Y5GeS4 in I4/m was studied in phonons alone in r²SCAN, at 300 K, where its mean free path of electrons at 300 K in r2SCAN, with any correction for spin-orbit coupling equals 7.3 nm and its phonon-limited resistivity at 300 K in r2SCAN, with any correction for spin-orbit coupling equals 22.16 μΩ cm. Hf3GeC in Cmcm was studied in the Boltzmann equation for a metal (on r²SCAN's electron-phonon coupling, with PBEsol's spin-orbit correction), where its mean free path of electrons at 300 K in r2SCAN, with any correction for spin-orbit coupling equals 5.4 nm, its phonon-limited resistivity at 300 K in r2SCAN, with any correction for spin-orbit coupling equals 29.37 μΩ cm, its resistivity at 300 K of a square wire 8 nm wide in r2SCAN, with any correction for spin-orbit coupling equals 24.8 μΩ cm, its Drude lifetime of the electrons at 300 K in r2SCAN, with any correction for spin-orbit coupling equals 10.3 fs, its ratio of the highest to the lowest resistivity by direction equals 2.66 and its phonon-limited resistivity at 300 K along the best direction equals 17.21 μΩ cm.